Crystal; Symmetry; Case; Method; Lattice thermal conductivity in its best direction at 200 K by the Boltzmann equation in r2SCAN [W/(m K)]; Mean lattice thermal conductivity with one isotope of each element at 200 K by the Boltzmann equation in r2SCAN [W/(m K)]; Share of the heat-carrying phonons' scattering that is by four-phonon collisions at 200 K by the Boltzmann equation in r2SCAN [%]; Free path beyond which half of the heat is carried at 200 K by the Boltzmann equation in r2SCAN [nm]; Lattice thermal conductivity along a at 200 K by the Boltzmann equation in r2SCAN [W/(m K)]; Lattice thermal conductivity along b at 200 K by the Boltzmann equation in r2SCAN [W/(m K)]
TlHg₃Cd₃SnAs₃Se₁₂; R3; temperature: 200; r2SCAN+rVV10; 0.39; 0.29; 19.7; 6.6; 0.24; 0.24